ZnEt2 adsorbed on bare cubic TaN(100), distorted, not dissociated, surface concentration 0.65E14 cm-2 by rev-vdW-DF2 (remark: the thin slab distorts; the surface is metastable, as it has a lower form) => shortest Zn(adsorbate)-Ta(surface) bond length 2.80 Å